First-principles data

| Compound | System | Theory | Remark | Vacuum-aligned VBM (upper-side vacuum) [eV] | EC − E_vac,top [eV] |
|---|---|---|---|---|---|
| bilayer of GaSe-type Ga2SSe (Se-Ga-Ga-S from the bottom) on GaSe in AbbA CaaC stacking | sites labeled bottom to top, uppercase for anions and lowercase for cations, strained to the same lattice parameter | DFT (LDA) | not checked against measurements | -5.875 | -4.211 |